defect complex V_O + 2 F near the heterointerface of an amorphous Al2O3 film on amorphous InGaZn4O7, in the amorphous InGaZn4O7, 6.4 Å away from interface 1 | HSE06 (remark: one site in one model; shallow levels aren't counted) | stable defect charge from VBM to CBM of amorphous InGaZn4O7 0.00 e